{"compound": "CdCuAgSc", "space_group": "F-43m, cubic", "system": "using the ScAgCuIn cell parameters", "method": "PBEsol", "lowest q = 0 optical phonon frequency ν_opt (minus sign if imaginary) [1/cm]": 96.81}
{"compound": "GaNaGe", "space_group": "P63/mmc, hexagonal", "method": "rSCAN", "mean atomic volume [Å3/atom]": 24}
{"compound": "TaHfS3Se", "space_group": "P3m1, trigonal", "method": "rVV10", "bulk modulus B0 [GPa]": 42}
{"compound": "TeO2", "space_group": "C2/c, monoclinic", "experiment": "TeO2 (amorphous): optical gap 3.79 eV (bulk glass)", "method": "HSEsol", "calculated bandgap [eV]": 3.3}
{"compound": "Sr3BrCl5", "space_group": "Amm2", "system": "on the lattice of Ba3BrCl5", "method": "HSE06", "calculated direct gap Eg,dir [eV]": 5.879}
{"compound": "CaMg2Au3", "space_group": "P4/mmm", "method": "PET-OMat-S (machine-learned potential)", "Voigt–Reuss–Hill shear modulus [GPa]": 24.63, "Young's modulus (Voigt–Reuss–Hill average) [GPa]": 65.60, "elastic stiffness c11 [GPa]": 79.91, "elastic stiffness c12 [GPa]": 51.88, "elastic stiffness c13 [GPa]": 57.38, "elastic stiffness c33 [GPa]": 97.15}
{"compound": "Cd2Si2AsP3", "space_group": "C2", "method": "PBEsol", "directionally averaged hole effective mass (harmonic mean) [m0]": 0.223, "Voigt–Reuss–Hill shear modulus [GPa]": 38.19, "Young's modulus (Voigt–Reuss–Hill average) [GPa]": 98.58, "isotropic Poisson ratio (VRH)": 0.291, "isotropic aggregate VP [km/s]": 5.473}
{"compound": "TiWSi2", "space_group": "Imm2, orthorhombic", "method": "SevenNet-l3i5 (machine-learned potential)", "remark": "without LO-TO splitting", "highest-frequency Γ mode without LO–TO splitting [1/cm]": 395}